Computed values

crystal & space group & theory & E$_{form}$ [eV atom⁻¹] \\
\hline
LuBiO4 & P2/c & r²SCAN & -2.18 \\
Cu3RuO6 & R-3 & r²SCAN & -0.76 \\
AgTaF6 & Fm-3m & r2SCAN+rVV10 & -2.94 \\
Sc$_{2}$Ra$_{2}$O$_{5}$ & Pbam, No. 55 & r²SCAN & -3.32 \\